Calculated properties

- scandium-doped wurtzite GaN (50% of cation sites), (0001) film at +1% biaxial strain, one quasi-random Ga24Sc24N48 cell, uniform polarization reversal through the layered hexagonal structure: r²SCAN+rVV10 (remark: not checked against measurements) switching barrier E_b 127.1 meV per formula unit, energy of the switched state referenced to the as-built state, dopants staying on the same sites 2.1 meV per formula unit
- gallium-doped wurtzite Al0.75Sc0.25N (8.33% of cation sites), (0001) film at -2% biaxial strain, one quasi-random Al32Sc12Ga4N48 cell, lowest unconstrained path found for polarization reversal in 48 formula units: r²SCAN+rVV10 (remark: not checked against measurements) switching barrier E_b 87.0 meV per formula unit
- ZrO2 (polar orthorhombic Pca2₁) doped with Sc on 6.25% of the cation sublattice and charge-balanced by vacancies on 1.56% of O sites, (111) film at +2% biaxial strain, one quasi-random Zr30Sc2O63 cell, uniform polarization reversal through the tetragonal structure: r²SCAN+rVV10 (remark: not checked against measurements) switching barrier E_b 24.5 meV per formula unit, energy of the switched state referenced to the as-built state, dopants staying on the same sites 7.5 meV per formula unit, ½ΔP on switching, c-axis component 43.7 μC cm⁻², out-of-plane P_s 24.8 μC cm⁻²
- Hf0.5Zr0.5O2 (polar orthorhombic Pca2₁) doped with Y on 6.25% of the cation sublattice and charge-balanced by vacancies on 1.56% of O sites, (111) film at +1% biaxial strain, one quasi-random Hf15Zr15Y2O63 cell, uniform polarization reversal with the polar and spacer layers swapping roles: LDA (remark: not checked against measurements) switching barrier E_b 36.1 meV per formula unit, energy of the switched state referenced to the as-built state, dopants staying on the same sites 15.6 meV per formula unit, ½ΔP on switching, c-axis component 48.7 μC cm⁻²
- polar orthorhombic (Pca21) HfO2 with Y on 12.5% of the cation sites and compensating vacancies on 3.12% of the O sites, with the dopants filling adjacent cation planes in turn, normal to the polar phase's a axis, stress-free, Hf28Y4O62 cell, uniform polarization reversal with oxygen crossing the cation planes, through Pbcm: HSE06 on r²SCAN+rVV10 geometries (remark: not checked against measurements) switching barrier E_b 189.4 meV per formula unit
- wz-AlN:Ca,Si with 8.33% Ca and 8.33% Si as percentages of all cation sites, (0001) film at +1% biaxial strain, one quasi-random Al40Ca4Si4N48 cell, lowest unconstrained path found for polarization reversal in 48 formula units: r²SCAN (remark: not checked against measurements) switching barrier E_b 74.7 meV per formula unit
- wz-AlN:Zn,Zr with 8.33% Zn and 8.33% Zr as percentages of all cation sites, stress-free, one quasi-random Al40Zn4Zr4N48 cell, lowest unconstrained path found for polarization reversal in 48 formula units: GGA-PBEsol (remark: not checked against measurements) switching barrier E_b 82.0 meV per formula unit
- polar orthorhombic (Pca21) Hf0.5Zr0.5O2 with Y on 6.25% of the cation sites, Ti on 3.12% of the cation sites and compensating vacancies on 1.56% of the O sites, stress-free, one quasi-random Zr15Hf14Y2TiO63 cell, lowest unconstrained path found for polarization reversal in 32 formula units: GGA-PBEsol (remark: not checked against measurements) switching barrier E_b 25.2 meV per formula unit
- boron-doped wurtzite GaN (6.25% of cation sites), stress-free, one quasi-random Ga45B3N48 cell, lowest unconstrained path found for polarization reversal in 48 formula units: r²SCAN (remark: not checked against measurements) switching barrier E_b 113.4 meV per formula unit
- wurtzite GaN with Be on 18.8% of the cation sites and compensating vacancies on 6.25% of the N sites, stress-free, one quasi-random Ga39Be9N45 cell, uniform polarization reversal through the layered hexagonal structure: GGA-PBEsol (remark: not checked against measurements) switching barrier E_b 386.6 meV per formula unit, energy of the switched state referenced to the as-built state, dopants staying on the same sites 25.3 meV per formula unit, ½ΔP on switching, c-axis component 125.4 μC cm⁻²
- yttrium-doped wurtzite GaN (8.33% of cation sites), (0001) film at -3% biaxial strain, one quasi-random Ga44Y4N48 cell, uniform polarization reversal through the layered hexagonal structure: HSE06 on r²SCAN+rVV10 geometries (remark: not checked against measurements) switching barrier E_b 599.3 meV per formula unit
- polar orthorhombic (Pca21) HfO2 with Al on 6.25% of the cation sites and compensating vacancies on 1.56% of the O sites, (111) film at 0% biaxial strain, one quasi-random Hf30Al2O63 cell, uniform polarization reversal with the polar and spacer layers swapping roles: HSE06 on r²SCAN+rVV10 geometries (remark: not checked against measurements; may be too low, as this method's own top may lie elsewhere; another path to the same state is lower) switching barrier E_b 33.6 meV per formula unit
- wz-Al0.75Sc0.25N:Zn,Si with 8.33% Zn and 8.33% Si as percentages of all cation sites, stress-free, one quasi-random Al28Sc12Si4Zn4N48 cell, uniform polarization reversal through the layered hexagonal structure: r²SCAN+rVV10 (remark: not checked against measurements) switching barrier E_b 154.7 meV per formula unit, energy of the switched state referenced to the as-built state, dopants staying on the same sites 9.6 meV per formula unit, ½ΔP on switching, c-axis component 117.6 μC cm⁻²
- ZrO2 (polar orthorhombic Pca2₁) doped with Mg on 3.12% of the cation sublattice and charge-balanced by vacancies on 1.56% of O sites, (111) film at -1% biaxial strain, one quasi-random Zr31MgO63 cell, uniform polarization reversal with oxygen crossing the cation planes, through Pbcm: GGA-PBEsol (remark: not checked against measurements) switching barrier E_b 125.2 meV per formula unit, energy of the switched state referenced to the as-built state, dopants staying on the same sites 0.2 meV per formula unit, ½ΔP on switching, c-axis component 64.5 μC cm⁻²
- wurtzite Al0.67Sc0.33N with B on 16.7% of the cation sites, (0001) film at -3% biaxial strain, one quasi-random Al24Sc16B8N48 cell, lowest unconstrained path found for polarization reversal in 48 formula units: GGA-PBEsol (remark: not checked against measurements; the path passes a structure below both polar states) switching barrier E_b 23.2 meV per formula unit
- scandium-doped wurtzite AlN (12.5% of cation sites), stress-free, one quasi-random Al42Sc6N48 cell, lowest unconstrained path found for polarization reversal in 48 formula units: LDA (remark: not checked against measurements) switching barrier E_b 81.0 meV per formula unit